Calculated properties

amorphous InGaZnO4, O atom (bonded to 1 In and 2 Ga; 3.19 Å from the defect) at an O vacancy (charge +2; the missing O was bonded to 1 In, 2 Ga and 1 Zn; nearest metals Ga at 2.2 Å, Ga at 2.2 Å, In at 2.3 Å, Zn at 2.7 Å and In at 3.3 Å) by LAK on r²SCAN geometries (remark: such values missed their lab check; a learned potential made the glass) -> electric quadrupole coupling constant C_Q of the O-17 nucleus 4.73 MHz